DFT results

[r²SCAN+rVV10 with HSE06 band edges] α-Al(110)/monoclinic Pb₂O₃(100) (remark: this method failed a lab check: a barrier's change between two metals on one substrate): electron barrier height = 0.150 eV, hole barrier height = 1.84 eV
[r²SCAN+rVV10 with HSE06 band edges] hexagonal Pt₂Ge(10-11)/monoclinic HfO₂(11-1) (remark: this method failed a lab check: a barrier's change between two metals on one substrate): electron barrier height = 2.45 eV, hole barrier height = 3.22 eV
[r²SCAN+rVV10 with HSE06 band edges] hexagonal Zr(0001)/monoclinic Ba₂ZnO₃(010) (remark: this method failed a lab check: a barrier's change between two metals on one substrate): electron barrier height = 1.67 eV, hole barrier height = 2.80 eV
[r²SCAN+rVV10 with HSE06 band edges] orthorhombic Mo₂C(101)/tetragonal HfO₂(101) (remark: this method failed a lab check: a barrier's change between two metals on one substrate): electron barrier height = 2.61 eV, hole barrier height = 3.69 eV
[r²SCAN+rVV10 with HSE06 band edges] cubic ScAl₃(111)/layered LiNbO₂(0001) (remark: this method failed a lab check: a barrier's change between two metals on one substrate): electron barrier height = 2.20 eV, hole barrier height = 0.160 eV
[r²SCAN+rVV10 with HSE06 band edges] bcc Mo(110)/trigonal CaMg₂Sb₂(0001), lattice match 2 (remark: this method failed a lab check: a barrier's change between two metals on one substrate): electron barrier height = 0.0492 eV, hole barrier height = 1.13 eV
[r²SCAN+rVV10 with HSE06 band edges] orthorhombic Ag₃Sn(001)/trirutile ZnSb₂O₆(100) (remark: this method failed a lab check: a barrier's change between two metals on one substrate): electron barrier height = -0.268 eV, hole barrier height = 3.08 eV
[r²SCAN+rVV10 with HSE06 band edges] bcc Na(110)/M'-GdTaO₄(11-1), lattice match 4 (remark: this method failed a lab check: a barrier's change between two metals on one substrate; 4f levels left out): electron barrier height = 0.551 eV, hole barrier height = 5.05 eV